Simulation summary

DD-PBE0 gives N-doped amorphous In-Ga-O (one N_O, In:Ga = 2:1) (average over sites) (remark: a learned potential made the glass; not checked against measurements, and a related check on crystals missed; a single hole may be bound too weakly) an effective U of the defect of -0.03 eV.

r²SCAN+rVV10 predicts that SiMe3(OMe) adsorbed on bare α-Al2O3(0001) (coverage 0.73 per nm², intact) (remark: at best metastable, as a reacted form is lower in r2SCAN+rVV10) has an energy cost of deforming the surface to its adsorbed geometry of 0.38 eV, an E(adsorbate in adsorbed geometry) − E(relaxed free adsorbate) of 0.19 eV, an adsorbate-surface interaction energy relative to the deformed fragments of -2.57 eV and a nonlocal dispersion contribution to the adsorption energy of -0.42 eV.

HSE predicts that Zn on Si's site next to interstitial O in diamond cubic Si (space group Fd-3m) (charge -1, spin 1/2, about Cs symmetry, nucleus: Si with 4 Si at 2.36 to 2.37 Å, 3.87 Å from the atom with the most spin, mean of 2 alike) (remark: the isotropic part lacks core polarization) has an A_iso(²⁹Si) of -21.5 MHz and a ²⁹Si dipolar hyperfine coupling T (A∥ = a_iso + 2T) of -3.30 MHz.

ωB97M-V//ωB97X-D3(BJ) gives the gas-phase dissociation WF5(NH2)⁻ → WF4(NH2) + F⁻ (remark: not checked against measurements) a ΔE_diss(0 K) of 3.71 eV.